Computed values

shorted FeCAP made of (001)-oriented Pca21 Hf0.5Zr0.5O2 and W(110) electrodes, 6 cation planes thick, ordered alloy, bcc W strained to fit the film, abrupt single-domain model, polarization counted from cubic fluorite / r2SCAN+rVV10 (remark: not checked against measurements; the film is so thin that its interfaces distort its middle) / normal component of the zero-field polarization for the geometry of the film's central layers, measured from centrosymmetric cubic fluorite 59.2 μC/cm² / electric displacement at the centre of the film 60.1 μC/cm² / out-of-plane strain εzz in the middle of the film (vs. bulk at the same in-plane lattice constants) -0.5 %
(0001)-oriented wurtzite AlN between short-circuited (110)-oriented NiSi2 electrodes, 8 cation planes thick, fluorite-type NiSi2 strained to fit the film, abrupt single-domain model / r2SCAN+rVV10 (remark: not checked against measurements; an electrode reconstructed) / P⊥ (E = 0, mid-film structure, vs. layered hexagonal) 137.1 μC/cm² / electric displacement at the centre of the film 138.7 μC/cm² / out-of-plane strain εzz in the middle of the film (vs. bulk at the same in-plane lattice constants) 0.3 %
a shorted capacitor of polar (Pca21) ZrO2 (001) between Ni-ended NiSi2(001) electrodes, 8 cation planes thick, fluorite-type NiSi2 strained to fit the film, abrupt single-domain model, polarization counted from cubic fluorite / r2SCAN+rVV10 (remark: not checked against measurements; the electrode is strained by up to 5.8%) / normal component of the zero-field polarization for the geometry of the film's central layers, measured from centrosymmetric cubic fluorite 59.6 μC/cm² / electric displacement at the centre of the film 60.0 μC/cm² / out-of-plane strain εzz in the middle of the film (vs. bulk at the same in-plane lattice constants) -0.3 %
shorted FeCAP made of (001)-oriented Pca21 Hf0.5Zr0.5O2 and Mo(110) electrodes, 8 cation planes thick, ordered alloy, bcc Mo strained to fit the film, abrupt single-domain model, polarization counted from cubic fluorite, with Nb in place of all the outermost cations and 1/2 O added for each outermost cation at its top interface, polarized toward the top interface / r2SCAN+rVV10 (remark: not checked against measurements) / normal component of the zero-field polarization for the geometry of the film's central layers, measured from centrosymmetric cubic fluorite 55.6 μC/cm² / electric displacement at the centre of the film 55.5 μC/cm² / out-of-plane strain εzz in the middle of the film (vs. bulk at the same in-plane lattice constants) -0.1 % / average out-of-plane polar cation–anion displacement in the bulk 0.29 angstrom
short-circuited RuAl(110)/ZrO2(001)/RuAl(110) capacitor with a ferroelectric Pca2_1 film, 8 cation planes thick, CsCl-type RuAl strained to fit the film, abrupt single-domain model, polarization counted from cubic fluorite / r2SCAN+rVV10 (remark: not checked against measurements) / normal component of the zero-field polarization for the geometry of the film's central layers, measured from centrosymmetric cubic fluorite 58.3 μC/cm² / electric displacement at the centre of the film 58.8 μC/cm² / out-of-plane strain εzz in the middle of the film (vs. bulk at the same in-plane lattice constants) -0.3 % / average out-of-plane polar cation–anion displacement in the bulk 0.29 angstrom
short-circuited NiAl(001)/wz-AlN(0001)/NiAl(001) heterostructure with each electrode terminated by its Ni plane, 8 cation planes thick, CsCl-type NiAl strained to fit the film, abrupt single-domain model / r2SCAN+rVV10 (remark: not checked against measurements; the electrode is strained by up to 6.0%) / P⊥ (E = 0, mid-film structure, vs. layered hexagonal) 133.6 μC/cm² / electric displacement at the centre of the film 132.2 μC/cm² / out-of-plane strain εzz in the middle of the film (vs. bulk at the same in-plane lattice constants) -0.1 %
HfO2(001) thin-film capacitor (polar Pca21 phase, SrO-terminated SrVO3(001) electrodes, short-circuited), 8 cation planes thick, cubic perovskite SrVO3 strained to fit the film, abrupt single-domain model, polarization counted from cubic fluorite / r2SCAN+rVV10 (remark: not checked against measurements; the electrode is strained by up to 7.2%) / normal component of the zero-field polarization for the geometry of the film's central layers, measured from centrosymmetric cubic fluorite 62.4 μC/cm² / out-of-plane strain εzz in the middle of the film (vs. bulk at the same in-plane lattice constants) -0.5 %
wurtzite-phase Al0.67Sc0.33N(0001) layer between two aluminum (111) contacts held at the same potential, 8 cation planes thick, ordered alloy with zigzag chains of the rarer cation, fcc Al strained to fit the film, abrupt single-domain model, with 1/3 N removed and 1/3 O added for each outermost cation at its top interface, polarized away from the top interface / r2SCAN+rVV10 (remark: not checked against measurements) / P⊥ (E = 0, mid-film structure, vs. layered hexagonal) 107.6 μC/cm² / electric displacement at the centre of the film 108.4 μC/cm² / out-of-plane strain εzz in the middle of the film (vs. bulk at the same in-plane lattice constants) 0.2 % / average out-of-plane polar cation–anion displacement in the bulk 0.50 angstrom